First-principles data

We ran rev-vdW-DF2 on r2SCAN+rVV10 geometries on the reaction La-O + HCl → La-Cl + H-O of one molecule with one La-O bond in a-La₂O₃ (at one representative 2.41 Å La–O bond, attacked La coordinated by 6 O, leaving O by 4 La at 95°, 98° and 110° to that bond) (remark: the same calculation in r2SCAN+rVV10 missed its lab check on reaction energies; a learned potential made the glass; other bonds change too; the search is unsure in glasses with a metal; the molecule falls apart with no barrier; the attacked bond doesn't fully break) and found that its reaction energy (from the free gas and the empty glass, negative if favourable) is -1.45 eV.

When an O atom (in C5HF6O2; bonded to C, and to Hf of the surface) of reacted hexafluoroacetylacetone (enol) (split into C5HF6O2 (on Hf) and H (on O)) on aminated m-HfO₂(001) surface with bridging NH₂ and bridging OH coverages of 3.8 and 3.8 nm⁻², respectively (adsorbed at an areal density of 0.95/nm²) is calculated with PBEsol ΔSCF on r2SCAN+rVV10 geometries (remark: its lab check passed, but had no case like this; the surface is metastable, as it has a lower form; other products may be lower), the core-level O 1s binding energy (from the vacuum level of the adsorbate-free surface, calibrated to one measured line) is 536.40 eV and the core-level O 1s binding-energy shift (relative to the substrate's own line) is 1.59 eV.

We ran DFT (PBEsol) on the band of the antisymmetric C-H stretch of CH3 bonded to Si (6 modes per cell) at the reacting site before the step O-SiMe3* + BCl3 → O-BCl2* + SiMe3Cl (earlier: SiMe3(NMe2) binds at O-H and loses NMe2 as HNMe2) on (101) surface of α-cristobalite SiO₂ with 4.9 Q³ silanols/nm² (A_cell = 1.6 nm²) (remark: such values missed their lab check in r2SCAN+rVV10) and found that its harmonic wavenumber (intensity-weighted mean) is 3036 cm-1.

We ran r2SCAN+rVV10 on a single Al adatom on Cu(111) under 1.5% of biaxial compression (remark: this method missed its lab check on metal adatoms) and found that its adsorption energy from the free atom (negative if bound) is -3.281 eV.

We ran r2SCAN with HSE06 band edges on a substitutional Mn impurity at the Al site in Al₇BN₈ in Cm, monoclinic (ordered alloy, Wyckoff position 4b, coordinated by 4 N at an average distance of 1.90 Å) (remark: less sure for a partly filled d or f shell; a charge may not be stable; the carriers may be the host's own; the host's gap may be too narrow; this method missed its lab check) and found that its transition level above valence band (-1/-2) is 4.81 eV and its transition level below conduction band (-1/-2) is 0.27 eV.

When S on As's site in free-standing monolayer arsenene (buckled honeycomb) is calculated with dielectric-dependent range-separated hybrid r2SCAN, the most stable charge with Fermi level in mid gap is 0.00 e, the highest stable charge is 1 e and the lowest stable charge is -1 e.

When an In atom (bonded to 4 O at 2.03 to 2.17 Å; 3.7 Å from the defect's centre; 0.5 Å into the amorphous InGaZnO4 from the interface) at an O vacancy with added N (charge +5; 3.5 Å into the amorphous InGaZnO4 from the interface) in a stack of a-Al₂O₃ on a-InGaZnO₄ is calculated with r2SCAN ΔSCF on HSE06 geometries (remark: atoms' shifts narrowly missed their lab check; one small model of the interface; includes a wider rearrangement of the stack; an unsure alignment; atoms move off their sites; the defect has rebonded away from its first site; a final state kept from drawing electrons into an empty level), the core-level In 3d binding-energy shift (relative to the same atom without the defect) is 1.01 eV.

We ran RPBE on an individual manganese atom adsorbed on the (111) surface of gold under an equibiaxial compressive strain of 1.5% (remark: the same calculation in r2SCAN+rVV10 missed its lab check on metal adatoms) and found that its adsorption energy from the free atom (negative if bound) is -2.115 eV.

We ran DD-r2SCAN on a substitutional Re impurity at the Al site in AlN (μ_tot(q = +3) = 1 μB, μ_tot(q = +2) = 2 μB) and found that its transition level above valence band (+3/+2) is 0.89 eV and its transition level below conduction band (+3/+2) is 5.75 eV.

We ran r2SCAN+rVV10 with spin–orbit coupling on a single Te atom adsorbed on a suspended 2H-WSe₂ monolayer (remark: such values missed their lab check) and found that its transition level above valence band (0/-1) is 1.61 eV, its transition level below conduction band (0/-1) is -0.20 eV and its transition level relative to the vacuum level (0/-1) is -3.48 eV.

When Ni(CH₂CHCH₂)(CH₂CHCH) adsorbed on the Al-terminated Ni₂Al₃(101̄1) surface is calculated with r2SCAN+rVV10//rev-vdW-DF2 (remark: the same calculation in rev-vdW-DF2 missed its lab check), the formation energy (against Ni(s), CH4(g) and H2(g)) is 4.29 eV.

When substitutional Au in C in Fd3̄m, cubic (μ_tot(q = +2) = 1 μB, μ_tot(q = +1) = 2 μB) is calculated with DD-r2SCAN (remark: the spin is unsure; such values missed their lab check), the vertical emission energy if radiative (electron capture at charge +2) is 4.69 eV, the vertical photoionization energy (electron release from charge +1) is 5.09 eV, the vertical emission energy if radiative (hole capture at charge +1) is 0.49 eV and the vertical photoionization energy (hole release from charge +2) is 0.89 eV.

When a Cl atom (bonded to Ti of the surface; one of 3 alike) of reacted PCl3 (split into P (on Si and Ti) and 3 × Cl (on Ti)) on clean (001)-oriented C54 TiSi₂ surface (adsorbed at an areal density of 0.64/nm²) is calculated with r2SCAN ΔSCF on r2SCAN+rVV10 geometries (remark: its lab check passed, but had no case like this; the thin slab distorts; the surface is metastable, as it has a lower form; other products may be lower), the core-level Cl 2p3/2 binding energy (from the Fermi level, calibrated to one measured line) is 197.82 eV.

We ran optB88-vdW on rev-vdW-DF2 geometries on an ordered monolayer of the carboxylic acid C13H23F3O2 (R-COOH → RCOO* + ½ H2, R = 12,12,12-trifluorododecyl) on bare Ir(111) (4.49 molecules per nm², 2 per cell) (remark: this kind of calculation missed its lab check; such changes were mostly too negative; noisy by about 0.05 eV) and found that its change in work function on coating is -0.13 eV.

When Mo interstitial migration in HfC in Fm3̄m, cubic is calculated with RPBE on r2SCAN geometries (remark: not checked against measurements), the migration barrier (in all three dimensions) is 0.78 eV and the solution energy at the highest saddle (against bulk Mo) is 10.15 eV.

When 0.9 Br atoms nm⁻² on initially bare CoSi₂(111) ending in a Si-Co-Si trilayer (A = 1.10 nm² per surface cell) is calculated with r2SCAN+rVV10, the mean Bader charge before the modification (surface Si bonded to 1 Br of the added atoms) is 0.41 e, the mean Bader charge after the modification (surface Si bonded to 1 Br of the added atoms) is 0.78 e, the mean length of the intact back bonds to Co before the modification (surface Si bonded to 1 Br of the added atoms) is 2.264 Å and the mean length of the intact back bonds to Co after the modification (surface Si bonded to 1 Br of the added atoms) is 2.259 Å.

When the bond-breaking step CH₃CH(CH₃)OH* → CH₃C(CH₃)OH* + H* on oxygen-precovered molybdenum (110), 10.7 O nm⁻² (lateral cell area: 1.12 nm²) is calculated with harmonic transition-state theory on rev-vdW-DF2 (remark: this method missed its lab check on clean surfaces' barriers; the layer has a lower arrangement that the search missed; may be too fast, as any rise to the separated fragments isn't counted), the log10 of the forward rate constant in s⁻¹ (200 °C) is -0.8, the log10 of the forward rate constant in s⁻¹ (300 °C) is 1.5 and the log10 of the forward rate constant in s⁻¹ (400 °C) is 3.1.

When the reaction BCl3(g) + H* → BCl2* + HCl(g) (exchange with a surface group; the two bonds swap partners) at a surface Sn atom next to Ge on H-covered Ge(001)-2×1 (2.56 nm² cell) is calculated with transition-state theory on RPBE//r2SCAN+rVV10 (remark: not checked against measurements), the log10 of the rate of crossing the barrier in s⁻¹ (from the gas at 1 Torr, per free site, 300 °C) is -12.0, the log10 of the rate of crossing the barrier in s⁻¹ (from the gas at 1 Torr, per free site, 400 °C) is -9.8 and the log10 of the rate of crossing the barrier in s⁻¹ (from the gas at 1 Torr, per free site, 500 °C) is -8.2.

When the etch step *Ga + *AsH + HF(g) + NH3(g) → *Ga-F + *AsH-H + NH3(g) (HF splitting its H-F bond over Ga and AsH, with NH3 as the proton's relay) on GaAs (110) slab with every top Ga bonded to one OH and every top As to one H (A = 1.35 nm² per surface cell) is calculated with r2SCAN+rVV10 (remark: not checked against measurements; a better way to the gas may need less; other bonds change too; the surface is metastable, as it has a lower form), the overall barrier (largest rise from any state to a later one, desorption included) is 2.38 eV.

We ran harmonic transition-state theory on optB88-vdW//rev-vdW-DF2 on the reaction TiCpCl3* + H* → TiCpCl2* + HCl* on Al-terminated γ-TiAl(110) precovered with 6.6 H per nm² (1.37 nm² cell) (remark: the same calculation in rev-vdW-DF2 missed its lab check on clean surfaces' barriers; the layer rearranges into a lower form than its reference; the layer has a lower arrangement that the search missed; the path's real top is probably higher; only an estimate, as no saddle converged; may be too fast, as any rise to the separated fragments isn't counted) and found that its log10 of the forward rate constant in s⁻¹ (200 °C, per site at unit coverages) is -2.1, its log10 of the forward rate constant in s⁻¹ (300 °C, per site at unit coverages) is 0.9 and its log10 of the forward rate constant in s⁻¹ (400 °C, per site at unit coverages) is 3.0.

We ran HSE06 on r2SCAN geometries on an O atom (neighbours Ga at 1.87 Å (which has 5 O), Ga at 1.95 Å (6 O), Ga at 1.98 Å (5 O), Ga at 2.34 Å (4 O); 3.74 Å from the defect) at an O vacancy (charge 0; the missing O was bonded to 3 Ga; nearest metals Ga at 1.5 Å, Ga at 1.6 Å, Ga at 2.2 Å, Ga at 3.1 Å and Zn at 3.5 Å) in amorphous Ga-Zn oxide (Ga:Zn = 5:1) (remark: such values missed their lab check; a learned potential made the glass) and found that its quadrupole coupling C_Q of ¹⁷O is -1.51 MHz and its field-gradient asymmetry η is 0.63.

When a capacitor at V = 0 (film: wurtzite Al₀.₈₆B₀.₁₄N (0001), both electrodes: TaN (111) with Ta termination) (8 cation planes, ordered alloy with zigzag chains of the minority cation, rock-salt TaN strained to the film, single domain, planes counted from the interface the polarization points away from) is calculated with r2SCAN+rVV10 (remark: not checked against measurements; an interface reacted), the density of states at the Fermi level in cation plane 7 is 0.0040 per eV per cation and the density of states at the Fermi level in cation plane 8 is 0.031 per eV per cation.

We ran DFT (r2SCAN) on substitution of Si by Al at the coincidence interface formed by the Si-terminated (111) surface of CoSi₂ and the N-terminated (0001) surface of WC-type TaN (0.86 nm² of interface per solute atom, surface cell ratio 7:12, relative rotation 10.9°, residual TaN strain -2.2% / -2.2%) (remark: this method missed its lab check; an idealized interface, with no sites tried inside the TaN; a lower structure may exist; the clean interface may be only metastable; the conductor would break within itself first; the fracture surfaces are metastable) and found that its Rice-Wang change in the work of separation per solute atom (negative if embrittling) (solute on the TaN fracture surface) is -0.26 eV and its change in the work of separation per area (solute on the TaN fracture surface) is -0.05 J/m².

We ran harmonic transition-state theory on rev-vdW-DF2 on the reaction Si₃H₈* → SiH₃SiHSiH₃* + H* on Ni-terminated δ-Ni₂Si(100) (axes b < a < c) precovered with 5.7 CO per nm² (lateral cell area: 1.05 nm²) (remark: this method missed its lab check on clean surfaces' barriers) and found that its log10 of the reaction probability per collision from the gas (300 °C, if the layer doesn't block it) is 0.0.